- O interstitial in amorphous InGaZnO₄ (cooling rate 270 K/ps), mean over sites: HSE06 (relaxed in HSE06) (remark: a learned potential made the glass; not checked against measurements; it may sooner change its charge at some sites; a lower hop is often missed) lowest single-hop barrier (charge -2, the spare oxide ion moves on) 0.79 eV
- H_i in a-In-Ga-O (In:Ga = 2:1), mean over 3 sites with 1 In + 1 Ga around the hydroxyl's O: DFT-HSE06 (remark: a learned potential made the glass; not checked against measurements) lowest single-hop barrier (charge +1, the proton moves to another O) 0.68 eV
- O_i in a-In-Zn-O (In:Zn = 1:2), mean over sites: DFT-HSE06 (remark: a learned potential made the glass; not checked against measurements; it may sooner change its charge at most sites; a lower hop is often missed) lowest single-hop barrier (charge 0, the O-O bond passes to another pair of O) 1.48 eV
- a-InGaZnO (In:Ga:Zn = 4:1:1) with one O atom replaced by F, mean over sites: DD-PBE0 (remark: a learned potential made the glass; not checked against measurements; a lower hop is often missed; one hop doesn't show how mobile it is) lowest single-hop barrier (charge +1, F moves to another place) 1.63 eV